Computed values

HSE06@PBE run on Pb2BiTaO6 (space group Pmm2) finished: calculated minimum direct energy gap = 2.601 eV
HSE06@PBE run on ZrGeO4 (zirconium germanate) (space group Cmmm), pressure: 6 GPa finished: calculated minimum direct energy gap = 3.355 eV
GW (G₀W₀@PBE) run on 4H-silicon carbide, +1% equibiaxial strain in (11-20) finished: calculated minimum direct energy gap = 4.183 eV [lab value: unstrained SiC (3C, F-43m): smallest direct gap = 6.0 eV (298 K)]
HSE06 run on GeSb2S4 (space group R3m) (remark: doubtful: the step to a band edge, which was taken from another method's bands, may not hold here) finished: calculated minimum direct energy gap = 0.276 eV
PBE0@PBE run on WO3 (tungsten trioxide) (space group Pm-3m), +1.6% axial strain along [001] at fixed cross-section finished: calculated minimum direct energy gap = 3.757 eV [lab value: unstrained WO3 (P21/c): smallest direct gap = 3.5 eV (direct optical gap, photoelectrochemical)]
r2SCAN+D3(BJ) run on B6N5P (space group P-6m2) finished: calculated minimum direct energy gap = 0.479 eV
GW (G₀W₀@PBEsol) run on ordered Sn0.25Si0.75C (space group P3m1), (0001) in-plane biaxial strain of +2.25%, no out-of-plane cell relaxation finished: calculated minimum direct energy gap = 3.439 eV
HSEsol run on BaCaHf2O6 (space group Pmm2) finished: calculated minimum direct energy gap = 5.413 eV
PBEsol run on hexagonal WSi2 (space group P6222), +1.5% biaxial strain in the (10-10) plane (remark: doubtful: the gap is so narrow that the bands may be crossed or inverted) finished: calculated minimum direct energy gap = 0.608 eV
PBE+D3(BJ) run on ordered WS1.2Se0.8 (space group Cm), -2.4% equibiaxial strain in (001) finished: calculated minimum direct energy gap = 1.290 eV
r2SCAN run on Sr2CaZr2O7 (space group I4mm) finished: calculated minimum direct energy gap = 3.938 eV
HSE06@PBE run on CdZrO3 (space group R3c), -1.5% uniaxial strain along [1-100] finished: calculated minimum direct energy gap = 4.187 eV
PBE+D3 run on Sn2CO2 (space group I-4m2) finished: calculated minimum direct energy gap = 0.181 eV
GLLB-SC run on In3Al2GaSe4Te2, 2D sheet, uniaxially strained by +3% along a shortest lattice vector finished: calculated minimum direct energy gap = 2.698 eV
HSE06@PBE run on MgBrI (space group P3m1), [11-20] axis strained uniaxially by +1.6% finished: calculated minimum direct energy gap = 4.144 eV
GW (G₀W₀@PBE) run on Ca2ZrSnO6 (space group P4/mmm), with the lattice vectors of Pb2ZrSnO6 finished: calculated minimum direct energy gap = 3.957 eV